Al diffusion along the (11-21)[1-100] symmetric tilt grain boundary in hcp Ru was studied in PBEsol (remark: the same calculation in r2SCAN missed its lab check), where its energy barrier for migration along [1-100] of the pair formed by Al on a Ru site and a Ru vacancy equals 1.44 eV and its energy barrier for migration along [11-2-6] of the pair formed by Al on a Ru site and a Ru vacancy equals 1.44 eV.